Calculated properties

1. Y4O4TeF2 (R-3m): G0W0@r2SCAN (with r2SCAN's spin-orbit coupling added) calculated least direct gap by G0W0 with spin-orbit coupling 2.14 eV, calculated excess of the least direct gap over the band gap by G0W0 with spin-orbit coupling 0.00 eV
2. SrY2Te4 (P2/m): the study of doping limits (r2SCAN+rVV10, against HSE06's band edges) n-type doping limit below the conduction-band bottom -0.45 eV, p-type doping limit above the valence-band top 0.40 eV, higher doping limit 0.40 eV
3. SnPtI6 (R-3), (02-21) face: r2SCAN+rVV10 (remark: perhaps lowered by a distortion) surface energy 0.28 J/m²
4. spinel Al2CdS4, (311) face, another cut of the same face: r2SCAN+rVV10 surface energy 0.91 J/m²
5. TiSb2 (Pnnm): r2SCAN+rVV10 shear modulus 54 GPa, Young's modulus 134 GPa
6. FePt (I41/amd), (111) surface: r²SCAN surface energy 1.96 J/m²
7. Cd5Mg7O12 (P-3m1): r²SCAN density 5.89 g/cm³, energy above competing phases 60 meV/atom, cohesive energy 4.34 eV/atom
8. In2(CN2)3 (R-3c): the study of doping limits (r2SCAN+rVV10, against HSE06's band edges) p-type doping limit above the valence-band top 1.37 eV, n-type doping limit below the conduction-band bottom -0.32 eV
9. RbAl3SnAs4 (P3m1): r2SCAN+rVV10 volume 26.1 Å³ per atom
10. GdNaCs2HF5 (P3m1), (0001) face: r²SCAN (remark: may be polar) surface energy 0.62 J/m²
11. Nb7Ba2O8Se2 (I4/mmm): r²SCAN net moment 0.00 μB per atom
12. Ni6V2O9 (R-3): r2SCAN+U shear modulus 97 GPa, Young's modulus 248 GPa
13. Pt2CuB (Pnma), (001) surface: r²SCAN surface energy 1.54 J/m²
14. Zr11PdAu3C10 (P-3), (0001) surface, slab: large: RPBE adsorption energy of H by RPBE 0.01 eV, adsorption energy of OH by RPBE 1.23 eV, adsorption energy of H less that of OH by RPBE -1.22 eV
15. La2Ni3PdSb4 (Pccm), neutral Ni vacancy: r²SCAN change of the net moment by a vacancy 0.00 μB
16. IrVZr (Amm2): r²SCAN net moment 0.00 μB per atom